1. SrCaHfAlO6 (F-43m), -3% biaxial strain in the (001) plane: MACE-MPA-0 (machine-learned potential) strain energy 22.06 meV atom⁻¹, mean in-plane normal stress in the tension-positive convention -10.09 GPa
2. Mg$_2$Cd$_2$S$_3$Se (Cmmm, no. 65), (010) biaxial strain, ε = -1%: PET-OMAD-S (machine-learned potential) strain energy 1.879 meV atom⁻¹, mean in-plane normal stress in the tension-positive convention -1.591 GPa
3. BaSrBi (I4/mmm), -2% biaxial strain in the (001) plane: PBEsol strain energy 3.064 meV atom⁻¹, mean in-plane normal stress in the tension-positive convention -0.728 GPa
4. GeSi$_3$ (P2/m, no. 10), (001) biaxial strain, ε = +2.4%: r²SCAN strain energy 15.24 meV atom⁻¹, mean in-plane normal stress in the tension-positive convention 4.797 GPa